Calculated properties

| Compound | System | Theory | Remark | Result |
|---|---|---|---|---|
| formation of SiH3SiH2* and HBr* from Si2H6* and Br* on the silicon-terminated TiSi(210) surface (indexed with b < c < a) | - | optB88-vdW//rev-vdW-DF2 | not checked against measurements; an adsorbate has partly split | reaction energy for separately adsorbed reactants and products 1.06 eV |
| a-Al2O3 with an OH site density of 7.2 sites/nm² | reaction HfI4 → HfI3* + I*, 1.11 nm² cell | optB88-vdW//r²SCAN+rVV10 | not checked against measurements; one patch of a glass that a learned potential made; other bonds change too; the slab has a lower form | reaction energy from the separated reactants to the adsorbed products -2.03 eV |
| the reaction Ru(OH)* → Ru* + OH* on Ru(0001) | - | rev-vdW-DF2 | this method puts whole depositions too far uphill | reaction energy for separately adsorbed reactants and products 0.32 eV |
| Si(100)-(2×1) with Cl-Si-Si-Cl surface dimers (one Cl per dimer atom) | reaction AsH3 → AsH2* + H* (opening one of the surface's Si-Si bonds), 1.18 nm² cell | HSE06-D3(BJ)//r²SCAN+rVV10 | not checked against measurements | reaction energy from the separated reactants to the adsorbed products 0.15 eV |
| elementary step cyclo[CH(O)CH2CH2CHCHCH2CH2CH]* → cyclo[CCH2CH2CH(O)CHCH2CH2CH]* + H* on the Rh(211) surface | - | RPBE//rev-vdW-DF2 | not checked against measurements | reaction energy for separately adsorbed reactants and products -0.21 eV |
| cyclo[CH(SiCl)CHCHCHCH](ads) → cyclo[CH(Si)CHCHCHCH](ads) + Cl(ads) on the Si-terminated (111) surface of C54-TiSi2 | - | optB88-vdW//rev-vdW-DF2 | not checked against measurements | reaction energy for separately adsorbed reactants and products 0.26 eV |
| conversion of MoO(NH)Cl3* and H* to MoO(NH)Cl2* and HCl* on the mixed Mo–N termination of β-Mo2N(001) | - | RPBE//rev-vdW-DF2 | this method puts whole depositions too far uphill | reaction energy for separately adsorbed reactants and products 1.08 eV |
| SiI2CH2CHCH2(ads) → CH2CHCH2(ads) + SiI2(ads) on RhSi(011) with Si termination, MnP structure type, axes b < a < c | - | optB88-vdW//rev-vdW-DF2 | not checked against measurements | reaction energy for separately adsorbed reactants and products -0.12 eV |